Computed values

Task: estimate the r2SCAN meta-GGA result for SrMnHgGa2 (P4/mmm).
Answer: crystal density 6.939 g/cc, average nearest-neighbor distance 2.607 Å, cell length a 4.741 Å, cell parameter along the c axis 5.138 Å and mean Mn-site bond distance (CN = 6) 2.437 Å

Task: estimate the r2SCAN meta-GGA result for InHfTi2N4 (P2/m).
Answer: crystal density 8.479 g/cc, average nearest-neighbor distance 2.194 Å, cell length a 5.428 Å, lattice parameter b 3.127 Å, cell parameter along the c axis 5.456 Å and interaxial angle β in the conventional cell 109.7 °

Task: estimate the HSE06 hybrid DFT result for ordered Hg0.25Cd0.75S0.25Te0.75 (R3m).
Answer: crystal density 6.037 g/cc, average nearest-neighbor distance 2.729 Å, cell length a 4.525 Å, cell parameter along the c axis 44.33 Å and mean distance between the Cd site and its first-shell neighbors 2.746 Å

Task: estimate the r2SCAN meta-GGA result for MoRu2Ni (P4/mmm).
Answer: crystal density 11.16 g/cc, average nearest-neighbor distance 2.640 Å, cell length a 3.810 Å, cell parameter along the c axis 3.656 Å and mean Mo-site bond distance (CN = 12) 2.658 Å

Task: estimate the rev-vdW-DF2 result for SiH4 (C2/c).
Answer: crystal density 0.851 g/cc, average nearest-neighbor distance 1.492 Å, cell length a 8.277 Å, lattice parameter b 4.311 Å, cell parameter along the c axis 8.011 Å and interaxial angle β in the conventional cell 118.7 °

Q: What does DFT (PBEsol) give for Mn3Co4 (I4/mmm)?
A: The crystal density is 8.658 g/cc, the average nearest-neighbor distance is 2.418 Å, the cell length a is 2.803 Å, the cell parameter along the c axis is 19.56 Å and the mean Mn-site bond distance (CN = 8) is 2.422 Å.

Q: What does DFT (PBEsol) give for Ti13Fe3 (Amm2)?
A: The crystal density is 5.487 g/cc.

Q: What does r²SCAN+D3(BJ) give for NbZnI4 (C2/m)?
A: The crystal density is 5.841 g/cc, the average nearest-neighbor distance is 2.825 Å, the cell length a is 14.87 Å, the lattice parameter b is 3.843 Å, the cell parameter along the c axis is 7.387 Å and the interaxial angle β in the conventional cell is 116.3 °.

Q: What does r²SCAN+D3(BJ) give for TiSHCl (R3m)?
A: The crystal density is 3.320 g/cc, the average nearest-neighbor distance is 2.183 Å, the cell length a is 3.261 Å, the cell parameter along the c axis is 18.96 Å and the mean Ti-site bond distance (CN = 3) is 1.883 Å.

Q: What does r2SCAN meta-GGA give for NaLiZnS2 (P3m1)?
A: The crystal density is 2.911 g/cc, the average nearest-neighbor distance is 2.440 Å, the cell length a is 3.944 Å, the cell parameter along the c axis is 6.752 Å and the mean Zn-site bond distance (CN = 4) is 2.392 Å.
When NaLiZnS2 (P-3m1) is measured, the density is 2.885 g/cm³ (calculated from X-ray cell).

Q: What does DFT (PBEsol) give for RhAl5Ir3 (Imm2)?
A: The crystal density is 10.76 g/cc, the average nearest-neighbor distance is 2.552 Å, the cell length a is 3.571 Å, the lattice parameter b is 8.437 Å, the cell parameter along the c axis is 8.343 Å and the mean Al-site bond distance (CN = 12) is 2.714 Å.

Q: What does r2SCAN meta-GGA give for WCu2Al (P4/mmm)?
A: The crystal density is 10.72 g/cc, the average nearest-neighbor distance is 2.549 Å, the cell length a is 2.776 Å, the cell parameter along the c axis is 6.793 Å and the mean W-site bond distance (CN = 12) is 2.723 Å.

Q: What does DFT (PBEsol) give for ZrFeCoIn (F-43m)?
A: The crystal density is 9.069 g/cc, the average nearest-neighbor distance is 2.672 Å, the cell length a is 6.171 Å and the mean Zr-site bond distance (CN = 8) is 2.672 Å.

Task: estimate the r2SCAN meta-GGA result for ordered In0.2Sc0.8N (R-3m).
Answer: crystal density 5.170 g/cc, average nearest-neighbor distance 2.261 Å, cell length a 3.219 Å, cell parameter along the c axis 39.15 Å and mean In-site bond distance (CN = 6) 2.311 Å

Task: estimate the DFT (PBEsol) result for UNiSb (P6_3/mmc) (remark: doubtful: this method may have relaxed the cell to another structure than the given one).
Answer: crystal density 12.74 g/cc, average nearest-neighbor distance 2.759 Å, cell length a 4.765 Å, cell parameter along the c axis 5.549 Å and mean Ni-site bond distance (CN = 11) 2.935 Å

Task: estimate the r2SCAN meta-GGA result for Cr2Ir2C (R-3m).
Answer: crystal density 14.63 g/cc, average nearest-neighbor distance 2.208 Å, cell length a 2.734 Å, cell parameter along the c axis 26.33 Å and mean Ir-site bond distance (CN = 12) 2.725 Å